{"compound": "Sn2SiSeS3", "space_group": "Cm, monoclinic", "method": "r²SCAN", "remark": "doubtful: the cell and its end members may not have kept one structure", "excess enthalpy over a mechanical mixture of Cm Sn2SiSe4 and Cm Sn2SiS4 [meV/atom]": -6.883}